At the RPBE level, the bound vacancy–hydrogen pair in Co (space group No. 194) (ferromagnetic) (remark: not checked against measurements) shows a base-10 logarithm of the number of vacancies per host atom needed to bind half of the hydrogen atoms at 100 °C of -3.8, a base-10 logarithm of the number of vacancies per host atom needed to bind half of the hydrogen atoms at 400 °C of -2.6 and a base-10 logarithm of the number of vacancies per host atom needed to bind half of the hydrogen atoms at 800 °C of -2.0.
At the r2SCAN level, H trapped at a vacancy of Ir in IrSi (space group Pnma) (remark: not checked against measurements) shows a base-10 logarithm of the number of vacancies per host atom needed to bind half of the hydrogen atoms at 100 °C of -9.1, a base-10 logarithm of the number of vacancies per host atom needed to bind half of the hydrogen atoms at 400 °C of -4.9 and a base-10 logarithm of the number of vacancies per host atom needed to bind half of the hydrogen atoms at 800 °C of -3.0.
At the r2SCAN+rVV10 on rescaled r2SCAN geometries level, the bound vacancy–hydrogen pair in Rh (space group No. 225) (remark: not checked against measurements) shows a base-10 logarithm of the number of vacancies per host atom needed to bind half of the hydrogen atoms at 100 °C of -7.1, a base-10 logarithm of the number of vacancies per host atom needed to bind half of the hydrogen atoms at 400 °C of -4.2 and a base-10 logarithm of the number of vacancies per host atom needed to bind half of the hydrogen atoms at 800 °C of -2.9.
According to RPBE on rescaled r2SCAN geometries, H at a vacancy trap on the Ta sublattice of Ta₂N (space group No. 162) (remark: not checked against measurements) has a base-10 logarithm of the number of vacancies per host atom needed to bind half of the hydrogen atoms at 100 °C of -8.7, a base-10 logarithm of the number of vacancies per host atom needed to bind half of the hydrogen atoms at 400 °C of -4.9 and a base-10 logarithm of the number of vacancies per host atom needed to bind half of the hydrogen atoms at 800 °C of -3.1.
According to r2SCAN, H trapped at a vacancy of C in Ta2C (space group P-3m1) (remark: not checked against measurements) has a base-10 logarithm of the number of vacancies per host atom needed to bind half of the hydrogen atoms at 100 °C of -8.0, a base-10 logarithm of the number of vacancies per host atom needed to bind half of the hydrogen atoms at 400 °C of -4.6 and a base-10 logarithm of the number of vacancies per host atom needed to bind half of the hydrogen atoms at 800 °C of -3.1.
According to r2SCAN+rVV10 on rescaled r2SCAN geometries, H at a vacancy trap on the Ti sublattice of TiSi₂ (space group No. 63) (remark: not checked against measurements) has a base-10 logarithm of the number of vacancies per host atom needed to bind half of the hydrogen atoms at 100 °C of -5.2, a base-10 logarithm of the number of vacancies per host atom needed to bind half of the hydrogen atoms at 400 °C of -2.9 and a base-10 logarithm of the number of vacancies per host atom needed to bind half of the hydrogen atoms at 800 °C of -1.8.
At the r2SCAN level, H at a vacancy trap on the Si sublattice of Ni₂Si (space group No. 62) (remark: not checked against measurements) shows a base-10 logarithm of the number of vacancies per host atom needed to bind half of the hydrogen atoms at 100 °C of -16.1, a base-10 logarithm of the number of vacancies per host atom needed to bind half of the hydrogen atoms at 400 °C of -9.1 and a base-10 logarithm of the number of vacancies per host atom needed to bind half of the hydrogen atoms at 800 °C of -5.8.
According to PBEsol on rescaled r2SCAN geometries, H at a vacancy trap on the Ta sublattice of Ta₂AlC (space group No. 194) (remark: not checked against measurements) has a base-10 logarithm of the number of vacancies per host atom needed to bind half of the hydrogen atoms at 100 °C of -4.4, a base-10 logarithm of the number of vacancies per host atom needed to bind half of the hydrogen atoms at 400 °C of -2.6 and a base-10 logarithm of the number of vacancies per host atom needed to bind half of the hydrogen atoms at 800 °C of -1.8.
According to RPBE on rescaled r2SCAN geometries, H trapped at a vacancy of Al in PtAl2 (space group Fm-3m) (remark: not checked against measurements) has a base-10 logarithm of the number of vacancies per host atom needed to bind half of the hydrogen atoms at 100 °C of -7.6, a base-10 logarithm of the number of vacancies per host atom needed to bind half of the hydrogen atoms at 400 °C of -4.4 and a base-10 logarithm of the number of vacancies per host atom needed to bind half of the hydrogen atoms at 800 °C of -3.0.
According to RPBE on rescaled r2SCAN geometries, H at a vacancy trap on the Mo sublattice of MoN (space group No. 62) (remark: not checked against measurements) has a base-10 logarithm of the number of vacancies per host atom needed to bind half of the hydrogen atoms at 100 °C of -19.5, a base-10 logarithm of the number of vacancies per host atom needed to bind half of the hydrogen atoms at 400 °C of -11.0 and a base-10 logarithm of the number of vacancies per host atom needed to bind half of the hydrogen atoms at 800 °C of -7.0.
At the r2SCAN+rVV10 on rescaled r2SCAN geometries level, H at a vacancy trap on the N sublattice of NbN (space group No. 187) (remark: not checked against measurements) shows a base-10 logarithm of the number of vacancies per host atom needed to bind half of the hydrogen atoms at 100 °C of -9.2, a base-10 logarithm of the number of vacancies per host atom needed to bind half of the hydrogen atoms at 400 °C of -5.4 and a base-10 logarithm of the number of vacancies per host atom needed to bind half of the hydrogen atoms at 800 °C of -3.7.
According to RPBE on rescaled r2SCAN geometries, H at a vacancy trap on the Rh sublattice of RhAl (space group No. 221) (remark: not checked against measurements) has a base-10 logarithm of the number of vacancies per host atom needed to bind half of the hydrogen atoms at 100 °C of -10.4, a base-10 logarithm of the number of vacancies per host atom needed to bind half of the hydrogen atoms at 400 °C of -5.8 and a base-10 logarithm of the number of vacancies per host atom needed to bind half of the hydrogen atoms at 800 °C of -3.7.
At the r2SCAN level, H at a vacancy trap on the Al sublattice of IrAl (space group No. 221) (remark: not checked against measurements; the real crystal is probably full of vacancies, unlike this ideal one) shows a base-10 logarithm of the number of vacancies per host atom needed to bind half of the hydrogen atoms at 100 °C of -14.8, a base-10 logarithm of the number of vacancies per host atom needed to bind half of the hydrogen atoms at 400 °C of -8.7 and a base-10 logarithm of the number of vacancies per host atom needed to bind half of the hydrogen atoms at 800 °C of -5.8.
According to r2SCAN, the bound vacancy–hydrogen pair in Ir (space group No. 225) (remark: not checked against measurements) has a base-10 logarithm of the number of vacancies per host atom needed to bind half of the hydrogen atoms at 100 °C of -12.9, a base-10 logarithm of the number of vacancies per host atom needed to bind half of the hydrogen atoms at 400 °C of -7.2 and a base-10 logarithm of the number of vacancies per host atom needed to bind half of the hydrogen atoms at 800 °C of -4.6.
According to RPBE on rescaled r2SCAN geometries, the bound vacancy–hydrogen pair in Ag (space group No. 225) (remark: not checked against measurements) has a base-10 logarithm of the number of vacancies per host atom needed to bind half of the hydrogen atoms at 100 °C of -3.2, a base-10 logarithm of the number of vacancies per host atom needed to bind half of the hydrogen atoms at 400 °C of -2.0 and a base-10 logarithm of the number of vacancies per host atom needed to bind half of the hydrogen atoms at 800 °C of -1.5.
According to r2SCAN+rVV10 on rescaled r2SCAN geometries, H at a vacancy trap on the Zr sublattice of ZrN (space group No. 225) (remark: not checked against measurements) has a base-10 logarithm of the number of vacancies per host atom needed to bind half of the hydrogen atoms at 100 °C of -9.3, a base-10 logarithm of the number of vacancies per host atom needed to bind half of the hydrogen atoms at 400 °C of -5.6 and a base-10 logarithm of the number of vacancies per host atom needed to bind half of the hydrogen atoms at 800 °C of -3.9.
According to r2SCAN, H at a vacancy trap on the C sublattice of Ti₂CN (space group No. 141) (remark: not checked against measurements; the lone vacancy reconstructs, with one N atom moved from its own site to a site of C) has a base-10 logarithm of the number of vacancies per host atom needed to bind half of the hydrogen atoms at 100 °C of -31.2, a base-10 logarithm of the number of vacancies per host atom needed to bind half of the hydrogen atoms at 400 °C of -17.3 and a base-10 logarithm of the number of vacancies per host atom needed to bind half of the hydrogen atoms at 800 °C of -11.0.
According to r2SCAN, H at a vacancy trap on the Si sublattice of VSi₂ (space group No. 180) (remark: not checked against measurements) has a base-10 logarithm of the number of vacancies per host atom needed to bind half of the hydrogen atoms at 100 °C of -15.0, a base-10 logarithm of the number of vacancies per host atom needed to bind half of the hydrogen atoms at 400 °C of -8.6 and a base-10 logarithm of the number of vacancies per host atom needed to bind half of the hydrogen atoms at 800 °C of -5.7.
According to r2SCAN+rVV10 on rescaled r2SCAN geometries, H at a vacancy trap on the Si sublattice of RhSi (space group No. 62) (remark: not checked against measurements) has a base-10 logarithm of the number of vacancies per host atom needed to bind half of the hydrogen atoms at 100 °C of -16.4, a base-10 logarithm of the number of vacancies per host atom needed to bind half of the hydrogen atoms at 400 °C of -9.2 and a base-10 logarithm of the number of vacancies per host atom needed to bind half of the hydrogen atoms at 800 °C of -5.7.
At the r2SCAN+rVV10 on rescaled r2SCAN geometries level, H trapped at a vacancy of C in HfC (space group Fm-3m) (remark: not checked against measurements) shows a base-10 logarithm of the number of vacancies per host atom needed to bind half of the hydrogen atoms at 100 °C of -25.4, a base-10 logarithm of the number of vacancies per host atom needed to bind half of the hydrogen atoms at 400 °C of -14.0 and a base-10 logarithm of the number of vacancies per host atom needed to bind half of the hydrogen atoms at 800 °C of -8.8.
At the r2SCAN level, H at a vacancy trap on the Al sublattice of CuAl₂ (space group No. 140) (remark: not checked against measurements) shows a base-10 logarithm of the number of vacancies per host atom needed to bind half of the hydrogen atoms at 100 °C of -4.1, a base-10 logarithm of the number of vacancies per host atom needed to bind half of the hydrogen atoms at 400 °C of -2.3 and a base-10 logarithm of the number of vacancies per host atom needed to bind half of the hydrogen atoms at 800 °C of -1.5.
At the r2SCAN+rVV10 on rescaled r2SCAN geometries level, H at a vacancy trap on the Al sublattice of NbAl₃ (space group No. 139) (the lowest of the inequivalent Al sites) (remark: not checked against measurements; it has a very soft mode at the vacancy, so its vibrations are rough) shows a base-10 logarithm of the number of vacancies per host atom needed to bind half of the hydrogen atoms at 100 °C of -13.4, a base-10 logarithm of the number of vacancies per host atom needed to bind half of the hydrogen atoms at 400 °C of -8.0 and a base-10 logarithm of the number of vacancies per host atom needed to bind half of the hydrogen atoms at 800 °C of -5.5.
At the r2SCAN+rVV10 on rescaled r2SCAN geometries level, H at a vacancy trap on the W sublattice of WN (space group No. 221) (remark: not checked against measurements) shows a base-10 logarithm of the number of vacancies per host atom needed to bind half of the hydrogen atoms at 100 °C of -11.2, a base-10 logarithm of the number of vacancies per host atom needed to bind half of the hydrogen atoms at 400 °C of -6.8 and a base-10 logarithm of the number of vacancies per host atom needed to bind half of the hydrogen atoms at 800 °C of -4.8.
According to RPBE on rescaled r2SCAN geometries, H at a vacancy trap on the Ti sublattice of TiB₂ (space group No. 191) (remark: not checked against measurements) has a base-10 logarithm of the number of vacancies per host atom needed to bind half of the hydrogen atoms at 100 °C of -16.9, a base-10 logarithm of the number of vacancies per host atom needed to bind half of the hydrogen atoms at 400 °C of -9.8 and a base-10 logarithm of the number of vacancies per host atom needed to bind half of the hydrogen atoms at 800 °C of -6.6.